Simulation summary

Within r²SCAN, ordered Hf0.5Ti0.5Ag [P4mm] is found to have a volume of 18.1 Å³/atom. LaPd2Rh2Hg [Imm2] was studied in r²SCAN, where its volume equals 18.3 Å³/atom.